{"formula": "the gas-phase oxidative addition Ir(MeCp) + H2S → IrH(MeCp)(SH)", "xc": "PW6B95-D3(BJ)//ωB97X-D3(BJ)", "remark": "the same calculation in ωB97M-V missed its lab check on activation energies; strong spin-orbit coupling is left out", "enthalpy of activation at 298 K (triplet pathway, from separated reactants) [kJ mol⁻¹]": -141.2}
{"formula": "homogeneous gas-phase protolytic reaction between Ga(C₂H₅)₃ and CH₃SH producing Ga(C₂H₅)₂(CH₃S) and C₂H₆", "xc": "PBE0-D3(BJ)//ωB97X-D3(BJ)", "remark": "the same calculation in ωB97M-V missed its lab check on activation energies", "Δ‡H at 298 K (singlet PES, referenced to separated reactants) [kJ mol⁻¹]": 17.1}
{"formula": "gas-phase abstraction Cu(dmap)_2 + OH → Cu(CH₃N(CH₂)CH₂CH(CH₃)O)(dmap) + H₂O, dmap = 1-dimethylamino-2-propoxide", "case": "dmap: 1-dimethylamino-2-propoxide", "xc": "ωB97M-V//ωB97X-D3(BJ)", "remark": "this method missed its lab check on activation energies; spin-contaminated", "Δ‡H at 298 K (singlet PES, referenced to separated reactants) [kJ mol⁻¹]": -17.6}
{"formula": "homogeneous gas-phase protolytic reaction between Al(CH₃)₂Cl and CH₃SH producing Al(CH₃S)(CH₃)Cl and CH₄", "xc": "PW6B95-D3(BJ)//ωB97X-D3(BJ)", "remark": "the same calculation in ωB97M-V missed its lab check on activation energies", "Δ‡H at 298 K (singlet PES, referenced to separated reactants) [kJ mol⁻¹]": 12.9}
{"formula": "gas-phase conversion of Ga(CH₃)₃ to Ga(SiCl₃)(CH₃)₂ via silylation by Si₂Cl₆ with release of SiCl₃CH₃", "xc": "ωB97M-V//ωB97X-D3(BJ)", "remark": "not checked against measurements", "Δ‡H at 298 K (singlet PES, referenced to separated reactants) [kJ mol⁻¹]": 103.4}
{"formula": "homogeneous gas-phase protolytic reaction between MoO₂Br₂ and CH₃SH producing MoO₂(CH₃S)Br and HBr", "xc": "PW6B95-D3(BJ)//ωB97X-D3(BJ)", "remark": "the same calculation in ωB97M-V missed its lab check on activation energies", "Δ‡H at 298 K (singlet PES, referenced to separated reactants) [kJ mol⁻¹]": 55.3}
{"formula": "gas-phase ligand exchange MoCp(CO)2(NO) + Al(CH3)3 → Mo(CH3)(CO)2(NO) + Al(CH3)2Cp", "xc": "r²SCAN-D4//ωB97X-D3(BJ) (ωB97X-V for some structures)", "remark": "not checked against measurements; the saddle lies below the separated products", "Δ‡H at 298 K (singlet PES, referenced to separated reactants) [kJ mol⁻¹]": 175.7}
{"formula": "gas-phase protolysis Ta(N(CH₃)₂)5 + CH₃OH → Ta(N(CH₃)₂)4(CH₃O) + HN(CH₃)₂", "xc": "ωB97M-V//ωB97X-D3(BJ)", "remark": "this method missed its lab check on activation energies", "Δ‡H at 298 K (singlet PES, referenced to separated reactants) [kJ mol⁻¹]": -23.3}